Calculated properties

C14 MoBe2
functional: PBEsol with the coupling to phonons
Sommerfeld coefficient γ: 3.25 mJ/(mol K²)

antiperovskite Ca3SnO, (1 1 0) surface plane
functional: r2SCAN
surface energy: 0.95 J/m2

CdB4N4 in P-6m2
functional: r2SCAN
width of the clear window above the lowest plasmon: 0.10 eV
width of the hyperbolic range of photon energy: 0.88 eV
chroma C*: 16
lightness L*: 70
redness a*: -6
yellowness b*: 15

BaAgCuSiTe4 in P31
functional: r2SCAN
volume: 31.9 Å³/atom

Mo4Te5Se3 in R3m
functional: r2SCAN+rVV10
magnetic moment: 0.00 μB/atom

YCu2Zn in P63/mmc, spin-orbit: if heavy
functional: r2SCAN
phonon-limited resistivity at 300 K along the best direction in r2SCAN, with any correction for spin-orbit coupling: 19.73 μΩ cm
ratio of the highest to the lowest resistivity by direction in r2SCAN, with any correction for spin-orbit coupling: 2.12
phonon-limited resistivity at 77 K by Ziman's formula in r2SCAN, with any correction for spin-orbit coupling: 4.47 μΩ cm
rise of the phonon-limited resistivity with temperature at 300 K in r2SCAN, with any correction for spin-orbit coupling: 0.351 % per K
Drude lifetime of the electrons at 300 K in r2SCAN, with any correction for spin-orbit coupling: 6.6 fs
plasma energy in r2SCAN, with any correction for spin-orbit coupling: 5.58 eV

RbPd5Sb3 in Cmcm
functional: r2SCAN
formation energy: -0.50 eV/atom

Bi2InTe4 in R-3m
functional: optB86b-vdW
volume: 33.2 Å³/atom

Cs6PtBi2 in R-3m
functional: r2SCAN
magnetic moment: 0.00 μB/atom

BaSiI in I-4
functional: r2SCAN
volume: 42.6 Å³/atom

Bi8WMo2TeO24 in P21
functional: r2SCAN
bulk modulus: 52 GPa

ordered Hf0.5Zr2.5N2 in C2/m
functional: r2SCAN
bulk modulus: 192 GPa

BaMgNiP2O8 in R3, temperature: 300
functional: Boltzmann equation in PET-OMat, on a structure that the potential relaxed and DFT didn't
share of the lattice thermal conductivity that is tunnelling between modes at 300 K by the Boltzmann equation in a learned potential: 9.70 %
share of the heat-carrying phonons' scattering that is by four-phonon collisions at 300 K by the Boltzmann equation in a learned potential: 6.4 %
free path beyond which half of the heat is carried at 300 K by the Boltzmann equation in a learned potential: 9.4 nm
lattice thermal conductivity along a at 300 K by the Boltzmann equation in a learned potential: 3.43 W/(m K)
lattice thermal conductivity along b at 300 K by the Boltzmann equation in a learned potential: 3.43 W/(m K)
lattice thermal conductivity along c at 300 K by the Boltzmann equation in a learned potential: 1.31 W/(m K)

AlRe3O12 in C2/c
functional: r2SCANh
formation energy: -1.88 eV/atom

ordered YGa0.5Al2.5 in P4/mmm
functional: PBEsol
formation energy: -0.47 eV/atom

PtRhSe2 in R3m
functional: rev-vdW-DF2
magnetic moment: 0.00 μB/atom

Cr2S3 in R-3c
functional: HSE06
theoretical band gap: 1.47 eV
lab value: Cr2S3 (phase not stated): band gap 0.9 eV

Hf4C3N in Pm-3m, spin-orbit: if heavy
functional: the bands' velocities (r2SCAN, with PBEsol's spin-orbit correction)
plasma energy in r2SCAN, with any correction for spin-orbit coupling: 5.00 eV

Ti8CN4 in P-4m2
functional: r2SCAN
volume: 11.7 Å³/atom

ZnGaSiAs3 in Cm
functional: r2SCAN
volume: 21.9 Å³/atom

Ho3O3(AsO4) in C2/m
functional: HSE06
remark: 4f levels left out
theoretical band gap: 5.58 eV

CuRhO2 in P63/mmc, temperature: 300
functional: r2SCAN+U
lattice thermal conductivity in its best direction at 300 K by the Boltzmann equation in r2SCAN+U: 81.60 W/(m K)
mean lattice thermal conductivity with one isotope of each element at 300 K by the Boltzmann equation in r2SCAN+U: 83.91 W/(m K)
share of the heat-carrying phonons' scattering that is by four-phonon collisions at 300 K by the Boltzmann equation in r2SCAN+U: 14.2 %
free path beyond which half of the heat is carried at 300 K by the Boltzmann equation in r2SCAN+U: 103.9 nm
lattice thermal conductivity along a at 300 K by the Boltzmann equation in r2SCAN+U: 81.60 W/(m K)
lattice thermal conductivity along b at 300 K by the Boltzmann equation in r2SCAN+U: 81.60 W/(m K)

Sc3ZnAl7Ge in Pmmm
functional: r2SCAN
phonon-limited resistivity at 300 K along the best direction in r2SCAN: 9.53 μΩ cm
ratio of the highest to the lowest resistivity by direction in r2SCAN: 1.24
phonon-limited resistivity at 77 K by Ziman's formula in r2SCAN: 1.09 μΩ cm
rise of the phonon-limited resistivity with temperature at 300 K in r2SCAN: 0.393 % per K
Drude lifetime of the electrons at 300 K in r2SCAN: 15.4 fs
plasma energy in r2SCAN: 5.48 eV

ScSbSe in P4/nmm
functional: the Boltzmann equation for a metal (r2SCAN, scaled by Ziman's formula, with PBEsol's spin-orbit correction)
phonon-limited resistivity at 77 K by Ziman's formula: 2.69 μΩ cm